{"formula": "one Cd atom on free-standing monolayer 1H-MoSe2 with one Se vacancy in the upper face", "xc": "RPBE on r²SCAN+rVV10 geometries", "remark": "not checked against measurements", "through-sheet diffusion barrier from above, starting at the landing site [eV]": 4.80, "E_a for penetration of the sheet from below, from the landing site [eV]": 4.92}
{"formula": "1H-WSe2 monolayer, free-standing, with two side-by-side Se vacancies in the upper Se plane and one Ga atom", "xc": "HSE06+rVV10 on r²SCAN+rVV10 geometries", "remark": "not checked against measurements", "through-sheet diffusion barrier from above, starting at the landing site [eV]": 3.71, "E_a for penetration of the sheet from below, from the landing site [eV]": 2.72}
{"formula": "one Se atom on free-standing graphene with a single C vacancy whose 3 rim atoms are replaced by N", "xc": "RPBE-D3(0) on r²SCAN+rVV10 geometries", "remark": "r2SCAN+rVV10 missed the one such barrier measured; bonds of the sheet break open; the atom probably desorbs more easily than it passes; partly strain, at r2SCAN+rVV10's lattice constant", "permeation barrier across the sheet relative to the landing site [eV]": 3.48}
{"formula": "single Cd atom on freestanding pristine monolayer 1T-HfS2", "xc": "rev-vdW-DF2 on r²SCAN+rVV10 geometries", "remark": "not checked against measurements; may not be converged", "through-sheet diffusion barrier from where the atom lands [eV]": 4.71}
{"formula": "one Cl atom on suspended 1H-WS2 monolayer with a closest-spaced top–bottom pair of S vacancies", "xc": "rev-vdW-DF2 on r²SCAN+rVV10 geometries", "remark": "r2SCAN+rVV10 missed the one such barrier measured; bonds of the sheet break open; the atom probably desorbs more easily than it passes; partly strain, at r2SCAN+rVV10's lattice constant", "permeation barrier across the sheet relative to the landing site [eV]": 3.93}
{"formula": "one Cd atom on free-standing monolayer 1T-HfSe2 with two Se vacancies, one in each face and as close as they can be", "xc": "HSE06+rVV10 on r²SCAN+rVV10 geometries", "remark": "not checked against measurements; the empty opening is metastable", "through-sheet diffusion barrier from where the atom lands [eV]": 1.21, "barrier to cross the sheet from its most stable binding site [eV]": 1.29}